compound	case	method	remark	BDE(0 K) [eV]
gas-phase dissociation SiH2(OiPr) → SiH2 + OiPr	-	B2GP-PLYP-D3(BJ)//ωB97X-D3(BJ)	not checked against measurements	3.89
gas-phase dissociation ZnEt(OSiH3) → ZnEt + SiH3O	-	CCSD(T)//ωB97X-D3(BJ)	not checked against measurements	4.84
gas-phase dissociation Ti(NMe2)2(OH)2 → Ti(NMe2)2(OH) + OH	-	r2SCAN-D4//ωB97X-D3(BJ)	not checked against measurements	4.89
the gas-phase dissociation ZnH(NEtMe) → Zn(NEtMe) + H	-	ωB97M-V//ωB97X-D3(BJ)	not checked against measurements	3.54
cleavage of the Cd(OH)–OH bond in gas-phase Cd(OH)2	-	PBE0-D3(BJ)//ωB97X-D3(BJ)	not checked against measurements	3.35
gas-phase dissociation GeMe(OMe) → GeMe + OCH3	-	PBE0-D3(BJ)//ωB97X-D3(BJ)	not checked against measurements	3.68
gas-phase dissociation Ge(tBu)Cl3 → GeCl3 + tBu	-	ωB97M-V//ωB97X-D3(BJ)	not checked against measurements	3.12
the gas-phase dissociation SiMe2(OtBu) → SiMe2 + OtBu	-	PBE0-D3(BJ)//ωB97X-D3(BJ)	not checked against measurements	3.82
gas-phase dissociation GaMe2(nPr) → GaMe(nPr) + CH3	-	PBE0-D3(BJ)//ωB97X-D3(BJ)	not checked against measurements	3.13
gas-phase dissociation SnMe3(NC4H8) → SnMe3 + NC4H8	ligand: pyrrolidino	PBE0-D3(BJ)//ωB97X-D3(BJ)	not checked against measurements	2.54
the gas-phase dissociation PtMe(cod) → Pt(cod) + CH3	cod: 1,5-cyclooctadiene	PBE0-D3(BJ)//ωB97X-D3(BJ)	not checked against measurements	2.71
the gas-phase dissociation SiMe2(OSiH3) → SiMe(OSiH3) + CH3	-	ωB97M-V//ωB97X-D3(BJ)	not checked against measurements	2.19
gas-phase dissociation SiHMe2Cl → SiHMeCl + CH3	-	r2SCAN-D4//ωB97X-D3(BJ)	not checked against measurements	3.61
the gas-phase dissociation AlHBr → AlH + Br	-	ωB97M-V//ωB97X-D3(BJ)	not checked against measurements	2.77
gas-phase dissociation SnCl2(NMe2)2 → SnCl2(NMe2) + NMe2	-	B2GP-PLYP-D3(BJ)//ωB97X-D3(BJ)	not checked against measurements	2.17
cleavage of the FeI2(CO)–CO bond in gas-phase FeI2(CO)2	-	PBE0-D3(BJ)//ωB97X-D3(BJ)	not checked against measurements; a ground state's spin is unsure	0.69